Task: estimate the GGA-PBEsol result for ZrNb2Pt in Ama2 (at 3 GPa).
Answer: electronic density of states near the Fermi level (within about 0.2 eV) 0.670 states/eV per atom

Q: What does r²SCAN give for NiVF6 in R-3 (remark: not the ground state)?
A: The electronic density of states near the Fermi level (within about 0.2 eV) is 0.632 states/eV per atom, the spin polarization near the Fermi level is 100 % and the largest single-site spin moment (m_max) is 1.745 μ_B.

Task: estimate the GGA-PBEsol result for MnAgIn2Te4 in I-42m (+3% biaxial strain in the (001) plane).
Answer: electronic density of states near the Fermi level (within about 0.2 eV) 0.353 states/eV per atom, spin polarization near the Fermi level -69.70 %, largest single-site spin moment (m_max) 3.978 μ_B, E(ε) − E(0) 5.000 meV atom⁻¹ and avg. in-plane stress (+ = tension) 0.794 GPa

Q: What does GGA-PBEsol give for Zr2Co3Ni in R-3m?
A: The electronic density of states near the Fermi level (within about 0.2 eV) is 1.236 states/eV per atom.

Task: estimate the r²SCAN result for CoSn4 in P4/nbm (+1% biaxial strain in the (001) plane) (remark: doubtful).
Answer: electronic density of states near the Fermi level (within about 0.2 eV) 0.488 states/eV per atom, E(ε) − E(0) 2.587 meV atom⁻¹ and avg. in-plane stress (+ = tension) 1.772 GPa

Q: What does HSE12s give for RuAgCo2Al4 in I4/mmm?
A: The electronic density of states near the Fermi level (within about 0.2 eV) is 0.191 states/eV per atom, the Hill shear modulus is 112.2 GPa, the polycrystalline Young's modulus (Hill) is 279.1 GPa, the C11 is 331.2 GPa, the C12 is 99.97 GPa and the C13 is 126.0 GPa.

Task: estimate the vdW-DF3-opt2 result for In2NP in R3m (at 8 GPa).
Answer: electronic density of states near the Fermi level (within about 0.2 eV) 0.128 states/eV per atom

Q: What does HSE give for MoAg2 in Immm?
A: The electronic density of states near the Fermi level (within about 0.2 eV) is 0.580 states/eV per atom and the spin polarization near the Fermi level is 21.97 %.